Calculated properties

formula & symmetry & case & functional & energy relative to the unstrained cell [meV/atom] & mean in-plane stress, positive in tension [GPa] \\
\hline
MgSiO3 & C2/m & +2% biaxial strain in the (001) plane & rigid-ion Morse (force field) & 7.003 & 5.177 \\